Within r2SCAN+SOC, Ag2CuIn4 (space group No. 12) (remark: doubtful: it includes the strain energy of another functional's geometry) is found to have a heat of formation of 0.0 eV per atom.

Within DFT-PBEsol, Al2AsGa6Sb7 (space group No. 8) is found to have a heat of formation of -0.1 eV per atom.